At the MS0 level, a sheet of Po2Bi2S (two layers, parallel, Po over S) shows a conduction band minimum below the vacuum level of 4.42 eV. According to GLLB-SC, tetragonal ZrSnS4 [I-4, No. 82] (remark: doubtful) has a harmonic mean of the directional hole effective masses of 1.202 mₑ.